With r2SCAN, we obtain for GaAl3Cd2S8 (C2) (+3% biaxial strain in the (010) plane) an energy difference ΔE with respect to the unstrained lattice of 5.443 meV/atom and an average of the two in-plane principal stresses (tension taken as positive) of 1.291 GPa. Calculations on tetragonal Zn3P2 (+1% biaxial strain in the (001) plane) with PBEsol yield an energy difference ΔE with respect to the unstrained lattice of 1.017 meV/atom and an average of the two in-plane principal stresses (tension taken as positive) of 1.076 GPa.